| Crystal | Functional | Remark | Result |
|---|---|---|---|
| amorphous aluminum calcium silicon oxide (Ca/(Al+Ca+Si) = 0.36, Si/(Al+Ca+Si) = 0.17) | r2SCAN+rVV10 | a learned potential made the glass | density 2.921 g cm⁻³; Young's modulus 92.2 GPa; average cation coordination 4.85; mean nearest-neighbour bond distance 2.036 Å; formation energy -3.25 eV per atom |
| a-SiAlON (24.3 at.% Si, 16.9 at.% Al, 28.8 at.% O and 30 at.% N) | r2SCAN+rVV10 | a learned potential made the glass | density 2.913 g cm⁻³; Young's modulus 181 GPa; average cation coordination 4.12; mean nearest-neighbour bond distance 1.762 Å; formation energy -2.03 eV per atom |
| amorphous Ta80Cu20 | r²SCAN | a learned potential made the glass | density 15.19 g cm⁻³; CN_avg 12.6; mean nearest-neighbour bond distance 2.910 Å; formation energy 0.172 eV per atom |
| a-ScHfZrON (13.6 at.% Sc, 12.9 at.% Hf, 10.3 at.% Zr, 55.6 at.% O and 7.6 at.% N) | r2SCAN+rVV10 | a learned potential made the glass | density 6.528 g cm⁻³; Young's modulus 155 GPa; average cation coordination 6.09; mean nearest-neighbour bond distance 2.124 Å; formation energy -3.48 eV per atom |
| amorphous boron magnesium silicon oxide (Mg/(B+Mg+Si) = 0.22, Si/(B+Mg+Si) = 0.18) | r2SCAN+rVV10 | a learned potential made the glass | density 2.197 g cm⁻³; Young's modulus 46.5 GPa; average cation coordination 3.60; mean nearest-neighbour bond distance 1.616 Å; formation energy -2.69 eV per atom |
| amorphous hafnium lanthanum silicon oxide (La/(Hf+La+Si) = 0.21, Si/(Hf+La+Si) = 0.21) | r2SCAN+rVV10 | a learned potential made the glass | density 7.417 g cm⁻³; Young's modulus 123 GPa; average cation coordination 6.13; mean nearest-neighbour bond distance 2.158 Å; formation energy -3.60 eV per atom |
| a-SiLaZrON (30.3 at.% Si, 5.7 at.% La, 1.9 at.% Zr, 40.4 at.% O and 21.7 at.% N) | r2SCAN+rVV10 | a learned potential made the glass | density 3.505 g cm⁻³; Young's modulus 120 GPa; average cation coordination 4.54; mean nearest-neighbour bond distance 1.915 Å; formation energy -2.40 eV per atom |
| a-Ge–As–Se–S (19 at.% Ge, 20 at.% As, 40.9 at.% Se and 20.1 at.% S) | a learned potential | - | density 3.712 g cm⁻³; atomic density 33.11 atoms/nm³; ⟨CN⟩ 2.595 |
| a-Ge–Te–Se–S (38 at.% Ge, 25 at.% Te, 23 at.% Se and 14 at.% S) | r2SCAN+rVV10 | a learned potential made the glass | density 4.610 g cm⁻³; Young's modulus 24.1 GPa; CN_avg 2.75; mean nearest-neighbour bond distance 2.478 Å; formation energy -0.105 eV per atom |
| amorphous Zr93La7 oxide | r2SCAN+rVV10 | a learned potential made the glass | density 5.569 g cm⁻³; Young's modulus 140 GPa; average cation coordination 6.61; mean nearest-neighbour bond distance 2.166 Å; formation energy -3.68 eV per atom |
| amorphous Ge35Sb29Se36 | r2SCAN+rVV10 | a learned potential made the glass | density 5.239 g cm⁻³; Young's modulus 31.2 GPa; CN_avg 3.05; mean nearest-neighbour bond distance 2.593 Å; formation energy -0.0376 eV per atom |
| a-SiZrCaON (25.4 at.% Si, 9 at.% Zr, 6.5 at.% Ca, 26.6 at.% O and 32.5 at.% N) | r2SCAN+rVV10 | a learned potential made the glass | density 3.547 g cm⁻³; Young's modulus 137 GPa; average cation coordination 4.78; mean nearest-neighbour bond distance 1.997 Å; formation energy -2.11 eV per atom |
| a-AlSiBaON (31.8 at.% Al, 7.7 at.% Si, 3.4 at.% Ba, 37.6 at.% O and 19.4 at.% N) | r2SCAN+rVV10 | a learned potential made the glass | density 3.276 g cm⁻³; Young's modulus 141 GPa; average cation coordination 4.46; mean nearest-neighbour bond distance 1.950 Å; formation energy -2.48 eV per atom |
| amorphous hafnium aluminum oxide (Al/(Hf+Al) = 0.33) | r2SCAN+rVV10 | a learned potential made the glass | density 7.793 g cm⁻³; Young's modulus 152 GPa; average cation coordination 5.82; mean nearest-neighbour bond distance 2.026 Å; formation energy -3.57 eV per atom |
| a-SiBON (28.1 at.% Si, 13.2 at.% B, 24.1 at.% O and 34.6 at.% N) | r2SCAN+rVV10 | a learned potential made the glass | density 2.496 g cm⁻³; Young's modulus 138 GPa; average cation coordination 3.63; mean nearest-neighbour bond distance 1.631 Å; formation energy -1.66 eV per atom |
| amorphous bismuth hafnium titanium tellurium oxide (Bi/(Bi+Hf+Ti+Te) = 0.19, Hf/(Bi+Hf+Ti+Te) = 0.18, Ti/(Bi+Hf+Ti+Te) = 0.05) | r2SCAN+rVV10 | a learned potential made the glass | density 6.603 g cm⁻³; Young's modulus 56.0 GPa; average cation coordination 4.76; mean nearest-neighbour bond distance 2.078 Å; formation energy -1.75 eV per atom |